DFT results

Compound & Symmetry & Functional & Result \\
\hline
MgCuAs & Pnma & DFT-r2SCAN & bulk elastic modulus 87 GPa \\
Au3NbSe4 & P-43m & r2SCAN+rVV10 & total (electronic + ionic) dielectric constant 8.7 \\
Zr2TiN3 & I4/mmm & DFT-PBE & formation enthalpy -1.68 eV atom⁻¹ \\
gallium oxybromide (GaOBr) & Pmmn & DFT-r2SCAN & calculated band gap 3.09 eV \\